| Compound | Case | Functional | Remark | net Ru GPC at 100 °C [atoms/nm²] | net Ru GPC at 200 °C [atoms/nm²] |
|---|---|---|---|---|---|
| thermal ALD of Ru on Ru(10-11) using Ru(tmm)(CO)3 and H2O | doses: 10 Pa for 2 s then 100 Pa for 10 s, with 5 s purges, tmm: trimethylenemethane | a mean-field microkinetic model on rev-vdW-DF2 (worse than guessing on published processes) | this model missed its lab check; the model has no sink for the precursor's carbon, so any that stays limits growth; no growth of Ru, with solid C favoured; that may be false, as this functional puts deposition too far uphill | 0.00 | 0.00 |